compound & space group & system & experimental value & functional & remark & result \\
\hline
CuPt-ordered Ga2AsSb & - & - & - & DFT-LDA & - & density of states N(E) averaged over approximately EF ± 0.2 eV 0.023 states/eV per atom \\
SiC & P63/mmc & +2% uniaxial strain along [11-20], other dimensions held & - & DFT (r2SCAN) & - & density of states N(E) averaged over approximately EF ± 0.2 eV 0.100 states/eV per atom \\
TaCu & R-3m & +0.75% biaxial strain in the (0001) plane & - & DFT (PBE) & - & density of states N(E) averaged over approximately EF ± 0.2 eV 0.749 states/eV per atom; mean Fermi velocity ⟨vF⟩ 5.405 10⁵ m/s \\
TiNbO4 & I-4m2, tetragonal & biaxial ε∥ = +2.4%, (001) plane & - & rSCAN & - & density of states N(E) averaged over approximately EF ± 0.2 eV 0.622 states/eV per atom \\
WTiO4 & Cmmm & +2% biaxial strain in the (010) plane & - & DFT (PBEsol) & - & density of states N(E) averaged over approximately EF ± 0.2 eV 0.642 states/eV per atom; strain energy 15.73 meV atom⁻¹; avg. in-plane stress (+ = tension) 11.52 GPa \\
CoSb2 (cobalt diantimonide) & Pnnm, orthorhombic & - & - & DFT (r2SCAN) & - & density of states N(E) averaged over approximately EF ± 0.2 eV 0.294 states/eV per atom \\
MgIr2Al & Fm-3m, cubic & - & - & WC & - & density of states N(E) averaged over approximately EF ± 0.2 eV 0.310 states/eV per atom; mean Fermi velocity ⟨vF⟩ 8.776 10⁵ m/s \\
B20 manganese monosilicide & P213, cubic & biaxial ε∥ = -1.5%, (001) plane & unstrained MnSi (B20, P213): ordered moment = 0.4 μB (for Mn, approximate, low-temperature helical phase) & DFT-LDA & - & density of states N(E) averaged over approximately EF ± 0.2 eV 0.946 states/eV per atom; degree of spin polarisation around EF -8.27 %; maximum local spin moment 0.628 μB \\
NbPtSe2Te2 & Pm, monoclinic & - & - & r²SCAN+D3(BJ) & - & density of states N(E) averaged over approximately EF ± 0.2 eV 0.590 states/eV per atom \\
LiCaAgAl & F-43m & - & - & DFT (PBEsol) & - & density of states N(E) averaged over approximately EF ± 0.2 eV 0.561 states/eV per atom; mean Fermi velocity ⟨vF⟩ 4.639 10⁵ m/s \\
Pt2SiGe & Pmc21, orthorhombic & +1% equibiaxial strain in (001), other strain components zero & - & DFT (PBE) & - & density of states N(E) averaged over approximately EF ± 0.2 eV 0.255 states/eV per atom; strain energy 3.134 meV atom⁻¹; avg. in-plane stress (+ = tension) 3.204 GPa \\
NbPt2Te6 & C2/m, monoclinic & - & - & r²SCAN+rVV10 & - & density of states N(E) averaged over approximately EF ± 0.2 eV 0.509 states/eV per atom \\
CoNiAu2Sn4 & P2/m, monoclinic & biaxial ε∥ = +2%, (100) plane & - & DFT (r2SCAN) & - & density of states N(E) averaged over approximately EF ± 0.2 eV 0.472 states/eV per atom; strain energy 8.748 meV atom⁻¹; avg. in-plane stress (+ = tension) 3.630 GPa \\
fluorite-type cobalt disilicide & - & biaxial ε∥ = -1.5%, (111) plane & - & rSCAN & - & density of states N(E) averaged over approximately EF ± 0.2 eV 0.315 states/eV per atom; mean Fermi velocity ⟨vF⟩ 8.023 10⁵ m/s \\
NbOS & Cmmm & - & - & WC & - & density of states N(E) averaged over approximately EF ± 0.2 eV 0.535 states/eV per atom \\
Fe3AlH & Pm-3m, cubic & - & - & DFT (PBE) & - & density of states N(E) averaged over approximately EF ± 0.2 eV 0.666 states/eV per atom; degree of spin polarisation around EF -80.81 %; maximum local spin moment 2.067 μB \\
α-Sr2VO4 & I4/mmm, tetragonal & biaxial ε∥ = -1.5%, (110) plane & - & DFT (PBEsol) & - & density of states N(E) averaged over approximately EF ± 0.2 eV 0.331 states/eV per atom; degree of spin polarisation around EF 82.29 %; maximum local spin moment 0.581 μB; strain energy 5.575 meV atom⁻¹; avg. in-plane stress (+ = tension) -4.627 GPa \\
rock salt gallium(III) arsenide & Fm-3m, cubic & - & - & DFT-LDA & - & density of states N(E) averaged over approximately EF ± 0.2 eV 0.579 states/eV per atom; mean Fermi velocity ⟨vF⟩ 9.464 10⁵ m/s \\
Zr4AgCu & C2/m, monoclinic & uniaxial [010] strain of +2.25%, laterally clamped & - & DFT (PBEsol) & - & density of states N(E) averaged over approximately EF ± 0.2 eV 0.670 states/eV per atom; strain energy 5.031 meV atom⁻¹; uniaxial tensile stress (negative in compression) 3.690 GPa \\
BaMnWHfO6 & F-43m, cubic & - & - & DFT (PBE) & - & density of states N(E) averaged over approximately EF ± 0.2 eV 0.472 states/eV per atom; degree of spin polarisation around EF -21.39 %; maximum local spin moment 3.906 μB \\
MnP-type FeAs & Pnma & -0.8% biaxial strain in the (001) plane & - & DFT (PBEsol) & doubtful & density of states N(E) averaged over approximately EF ± 0.2 eV 0.328 states/eV per atom \\
NbP (niobium phosphide) & P-6m2, hexagonal & - & - & DFT-LDA & doubtful & density of states N(E) averaged over approximately EF ± 0.2 eV 0.267 states/eV per atom \\
GaAlNAs & P3m1 & +2.4% uniaxial strain along [11-20] & - & RPBE & - & density of states N(E) averaged over approximately EF ± 0.2 eV 0.089 states/eV per atom \\
Pb2CGe & P3m1, trigonal & - & - & DFT (r2SCAN) & doubtful & density of states N(E) averaged over approximately EF ± 0.2 eV 0.308 states/eV per atom; mean Fermi velocity ⟨vF⟩ 4.298 10⁵ m/s \\
YTiO2S & P4/mmm & - & - & revPBE & - & density of states N(E) averaged over approximately EF ± 0.2 eV 0.336 states/eV per atom \\
Re2SSe3 & - & two-dimensional structure, in the W2SSe3 lattice & - & DFT (PBE) & - & density of states N(E) averaged over approximately EF ± 0.2 eV 0.378 states/eV per atom \\
SrAg4SbBi & R3m, rhombohedral & - & - & WC & - & density of states N(E) averaged over approximately EF ± 0.2 eV 0.192 states/eV per atom \\
LiMg2Zn & Fm-3m, cubic & - & - & DFT-LDA & - & density of states N(E) averaged over approximately EF ± 0.2 eV 0.256 states/eV per atom; mean Fermi velocity ⟨vF⟩ 10.89 10⁵ m/s \\
MgNiH2 & P4/mmm, tetragonal & +3% equibiaxial strain in (001), other strain components zero & - & DFT (PBEsol) & - & density of states N(E) averaged over approximately EF ± 0.2 eV 0.181 states/eV per atom; mean Fermi velocity ⟨vF⟩ 7.722 10⁵ m/s \\
SrMn2As2 & P-3m1, trigonal & biaxial ε∥ = -0.8%, (0001) plane & - & DFT (PBE) & doubtful & density of states N(E) averaged over approximately EF ± 0.2 eV 0.274 states/eV per atom \\
Hf2Mo2CN & Cmmm, orthorhombic & biaxial ε∥ = +3%, (010) plane & - & RPBE & - & density of states N(E) averaged over approximately EF ± 0.2 eV 0.663 states/eV per atom \\
Hf6NiSb2 & P-62m, hexagonal & biaxial ε∥ = +1%, (0001) plane & - & rev-vdW-DF2 & - & density of states N(E) averaged over approximately EF ± 0.2 eV 0.559 states/eV per atom \\